Simulation summary

Calculations on thermally activated atomic layer deposition of Ni2Si via a Ni(PF3)4–Si2H6 pulse sequence on (100)-oriented, nickel-terminated δ-Ni2Si (unit cell with b < a < c) (doses: 10 Pa for 2 s then 100 Pa for 10 s, with 5 s purges) with a mean-field microkinetic model on r²SCAN+rVV10//rev-vdW-DF2 (worse than guessing on published processes) (remark: this model missed its lab check; growth from the precursor alone may be false; saturation is unsure, as dense layers rebuild the surface; unlimited, CVD-like growth from an endless supply of gas, off the film's composition) yield a net number of Ni atoms deposited per unit area per cycle at 100 °C of 0.37 atoms/nm², a net number of Si atoms deposited per unit area per cycle at 100 °C of 0.74 atoms/nm², a net number of Ni atoms deposited per unit area per cycle at 200 °C of 0.92 atoms/nm², a net number of Si atoms deposited per unit area per cycle at 200 °C of 1.8 atoms/nm², a net number of Ni atoms deposited per unit area per cycle at 300 °C of 0.62 atoms/nm² and a net number of Si atoms deposited per unit area per cycle at 300 °C of 1.2 atoms/nm².